Formula  Space group  Case  Method  Result
Cu7Cd  Fm-3m, cubic  in the unit cell of Cu7In  PBEsol  DOS within ~0.2 eV of E_F 0.314 states/eV per atom
Ni6BBi2  Fm-3m, cubic  uniaxial strain ε = -1% along [110]  r²SCAN  DOS within ~0.2 eV of E_F 0.785 states/eV per atom; strain energy per atom 0.152 meV atom⁻¹; applied uniaxial stress (σ > 0 for tension) -0.560 GPa
Cs2ZnCl3F2  Amm2  +0.5% uniaxial strain along [010]  OFR2  DOS within ~0.2 eV of E_F 1.075 states/eV per atom
FePd3  I4/mmm, tetragonal  -  r²SCAN  DOS within ~0.2 eV of E_F 0.517 states/eV per atom; average band velocity magnitude at E_F 3.892 10⁵ m/s; spin polarization near E_F -41.73 %; shear modulus (VRH average) 61.12 GPa; modulus of elasticity (Hill average) 165.1 GPa; single-crystal elastic constant C11 220.0 GPa
MgCu5Sn  P4/mmm, tetragonal  -  HSE06  DOS within ~0.2 eV of E_F 0.316 states/eV per atom
HgSnSe  P2_1/m, monoclinic  in the unit cell of HgGeSe  WC  DOS within ~0.2 eV of E_F 0.237 states/eV per atom
Ti2Cu7  C2/m, monoclinic  -  v2-sregTM  DOS within ~0.2 eV of E_F 0.723 states/eV per atom
Y3Zn2Ga  P-3m1, trigonal  -  rev-vdW-DF2  DOS within ~0.2 eV of E_F 0.920 states/eV per atom
Ru2Al3  I4/mmm, tetragonal  at 7.5 gigapascals  r2SCAN+SOC  DOS within ~0.2 eV of E_F 0.228 states/eV per atom
YScMg6  P4/mmm, tetragonal  -  PBEsol  DOS within ~0.2 eV of E_F 0.936 states/eV per atom
InAl2N2As  P3m1, trigonal  in the unit cell of InAl2N2P  revTPSS  DOS within ~0.2 eV of E_F 0.111 states/eV per atom
Ga4NAs3  Cm  -  PBEsol  DOS within ~0.2 eV of E_F 0.061 states/eV per atom
Ti3Al7  C2/m  -2.4% biaxial strain in the (001) plane  r²SCAN  DOS within ~0.2 eV of E_F 0.439 states/eV per atom; strain energy per atom 15.68 meV atom⁻¹; average of the two in-plane principal stresses (tension taken as positive) -6.678 GPa
Ti2S2SeTe  Cm  -  r2SCAN+rVV10  DOS within ~0.2 eV of E_F 0.282 states/eV per atom
PdPtZnTe6  P312  on the lattice of PdPtNiTe6  BLYP  DOS within ~0.2 eV of E_F 0.463 states/eV per atom
VNi2Zn3  P4/mmm, tetragonal  -  HSE06  DOS within ~0.2 eV of E_F 0.327 states/eV per atom